Calculated properties

According to HSE06 on r2SCAN geometries, an O atom (of a hydroxyl; neighbours In at 2.21 Å (which has 6 O), In at 2.25 Å (6 O), In at 2.30 Å (6 O); H at 1.018 Å; 1.02 Å from the defect) at interstitial H (charge +1; as a hydroxyl; nearest metals In at 2.5 Å, In at 2.6 Å, In at 2.6 Å, In at 2.7 Å and Ga at 2.8 Å) in a-In–Ga–Zn–O with cation ratio In:Ga:Zn = 4:1:1 (remark: such values missed their lab check; a learned potential made the glass) has a NQCC C_Q for ¹⁷O of -3.50 MHz and a quadrupolar asymmetry parameter ηQ of 0.76.